Compound; Symmetry; System; Method; Remark; top zone-centre optical mode [cm-1]
ordered Cd₀.₇₅Zn₀.₂₅O; P-43m; +0.5% (110) biaxial strain; PBEsol; without LO-TO splitting; 490
Bi₂O₂S; Pnnm; -0.5% [001] uniaxial strain; HSE06; without LO-TO splitting; 566